DFT results

Ga$_2$ZrSc$_2$ (P4/mbm), $\mathrm{Zn_{Ga}}$ center, 1 in every 12 substituted by r²SCAN => a-axis length 7.639 Å, lattice parameter c 3.434 Å, ⟨d⟩ from the doped site to its 11 NNs 2.973 Å, relative change in volume per atom -0.012 %